Simulation summary

formula	space group	system	method	longitudinal (P-wave) modulus fed into AMSET [GPa]
rock-salt CaSe	Fm-3m	temperature: 300, carriers: holes, doping: 19	strained cells' stresses (r2SCAN+rVV10)	104
RuTeSe	P2_13, #198	temperature: 300, carriers: electrons, doping: 19	strained cells' stresses (r2SCAN+rVV10)	260
LiGa2SbSe2	P63mc	temperature: 300, carriers: electrons, doping: 19	strained cells' stresses (r2SCAN+rVV10)	77